Calculated properties

Q: What does r²SCAN+U give for FeNiK2O4 (I-4, No. 82)?
A: The heat of formation is -1.50 eV/atom.

Q: What does PBE give for Mn2Hf3O8 (C2/m)?
A: The density is 7.17 g/cm^3, the signed distance to the hull of all other phases (positive above) is 142 meV per atom and the cohesive energy (E_coh) is 6.69 eV/atom.

Task: estimate the r²SCAN+rVV10 result for YbRbI3 (Pnma, No. 62).
Answer: heat of formation -1.75 eV/atom

Task: estimate the r2SCAN result for Ag2IrO6As (C2/m, No. 12).
Answer: magnetic moment per atom 0.00 μB/atom

Task: estimate the PBE result for rocksalt ScS (Fm-3m, No. 225).
Answer: magnetic moment per atom 0.00 μB/atom

Q: What does r2SCAN give for RaN6 (C2/m, No. 12)?
A: The density is 4.04 g/cm^3 and the cohesive energy (E_coh) is 4.48 eV/atom.

Q: What does r2SCAN give for InZn4Pt6Na (P4/mmm, No. 123)?
A: The density is 14.47 g/cm^3, the signed distance to the hull of all other phases (positive above) is 31 meV per atom, the cohesive energy (E_coh) is 4.19 eV/atom and the density of states at the Fermi energy is 0.21 per eV per atom.

Task: estimate the PBE result for LiCrCl4 (P2/c).
Answer: volume 21.9 Å3/atom

Q: What does r²SCAN+U give for CoNi3Mg2O6 (C2/m, No. 12)?
A: The heat of formation is -1.84 eV/atom.

Q: What does r²SCAN+rVV10 give for Re3NCl6 (P-1, No. 2)?
A: The magnetic moment per atom is 0.00 μB/atom.

Q: What does r²SCANh give for Ag3BS3 (R3, No. 146)?
A: The theoretical Eg is 1.92 eV.

Q: What does r2SCAN give for Nb4O5 (I-4m2)?
A: The heat of formation is -2.38 eV/atom.